Computed values

1. NbSi2 in P6222, dissolved Fe, rich limits set by the pure elements or spontaneous vacancies, ignoring other compounds: RPBE on r2SCAN geometries (remark: the same calculation in r2SCAN missed its lab check; this route is in doubt) equilibrium activation energy of diffusion by Nb vacancies, from its most stable site (Nb-rich) 9.17 eV, equilibrium activation energy of diffusion by Nb vacancies, from its most stable site (Si-rich) 6.33 eV
2. niobium mononitride in P6̄m2, #187, Rh dissolved, chemical potentials bounded by the elemental phases or spontaneous vacancy formation, competing compounds not considered: PBEsol on r2SCAN geometries (remark: the same calculation in r2SCAN missed its lab check) equilibrium activation energy of diffusion by Nb vacancies, from its most stable site (Nb-rich) 5.88 eV, equilibrium activation energy of diffusion by Nb vacancies, from its most stable site (N-rich) 3.22 eV
3. niobium monocarbide in Fm3̄m, #225, In dissolved, chemical potentials bounded by the elemental phases or spontaneous vacancy formation, competing compounds not considered: r2SCAN meta-GGA (remark: this method missed its lab check; this route is in doubt) equilibrium activation energy of diffusion by Nb vacancies, from its most stable site (Nb-rich) 7.16 eV, equilibrium activation energy of diffusion by C vacancies, from its most stable site (Nb-rich) 6.21 eV, equilibrium activation energy of diffusion by Nb vacancies, from its most stable site (C-rich) 7.10 eV, equilibrium activation energy of diffusion by C vacancies, from its most stable site (C-rich) 6.40 eV
4. diniobium nitride in P3̄1m, #162, Ge dissolved, chemical potentials bounded by the elemental phases or spontaneous vacancy formation, competing compounds not considered: PBEsol on r2SCAN geometries (remark: the same calculation in r2SCAN missed its lab check) equilibrium activation energy of diffusion by Nb vacancies, from its most stable site (Nb-rich) 6.12 eV, equilibrium activation energy of diffusion by Nb vacancies, from its most stable site (N-rich) 4.10 eV